Task: estimate the SevenNet-0 (machine-learned potential) result for Rb2CdF2Cl2 (space group I4/mmm).
Answer: volume 25.2 Å³/atom

Q: What does PET-OMat-S (machine-learned potential) give for InGa3P2Sb2 (space group P3m1) (+3% equibiaxial strain in (0001))?
A: The volume is 28.1 Å³/atom.

Task: estimate the PET-OMat-S (machine-learned potential) result for Mg3ZnO4 (magnesium zinc oxide) (space group Pm-3m).
Answer: volume 9.8 Å³/atom

Q: What does DFT (LDA) give for Ga2Te3 (gallium telluride) (space group I41md) (+0.75% equibiaxial strain in (001))?
A: The volume is 33.3 Å³/atom.